Simulation summary

When Hf₅TiFe₄ (P4/mmm, No. 123) is calculated with r2SCAN meta-GGA, the average Bader volume per Hf atom is 15.4 Å³, the average Bader volume per Ti atom is 16.4 Å³ and the average Bader volume per Fe atom is 17.4 Å³. We ran r2SCAN meta-GGA on Li₃PaPu₂S₆ (C2/m, No. 12) and found that its average Bader volume per Li atom is 4.0 Å³, its average Bader volume per Pa atom is 20.0 Å³, its average Bader volume per Pu atom is 20.8 Å³ and its average Bader volume per S atom is 30.7 Å³. When NaCu3TiSe4 (P-43m) is calculated with r2SCAN meta-GGA, the average Bader volume per Na atom is 9.6 Å³, the average Bader volume per Cu atom is 16.4 Å³, the average Bader volume per Ti atom is 10.1 Å³ and the average Bader volume per Se atom is 33.1 Å³. We ran r2SCAN+U on MgGaVO4 (P4122) and found that its average Bader volume per Mg atom is 4.4 Å³, its average Bader volume per Ga atom is 8.8 Å³, its average Bader volume per V atom is 7.7 Å³ and its average Bader volume per O atom is 12.8 Å³. We ran r2SCAN meta-GGA on La2MgPd4Zn3 (P-4m2) and found that its average Bader volume per La atom is 22.6 Å³, its average Bader volume per Mg atom is 6.8 Å³, its average Bader volume per Pd atom is 24.2 Å³ and its average Bader volume per Zn atom is 16.1 Å³. We ran r2SCAN meta-GGA on TiNb₄Sn (Cmmm, No. 65) and found that its average Bader volume per Ti atom is 12.3 Å³, its average Bader volume per Nb atom is 18.5 Å³ and its average Bader volume per Sn atom is 24.1 Å³. When Hf2TiTaN (P4/mmm) is calculated with r2SCAN meta-GGA, the average Bader volume per Hf atom is 15.7 Å³, the average Bader volume per Ti atom is 11.7 Å³, the average Bader volume per Ta atom is 27.7 Å³ and the average Bader volume per N atom is 11.4 Å³. We ran r2SCAN meta-GGA on Zr4AgZn5 (P4/mmm) and found that its average Bader volume per Zr atom is 16.9 Å³, its average Bader volume per Ag atom is 18.8 Å³ and its average Bader volume per Zn atom is 18.3 Å³.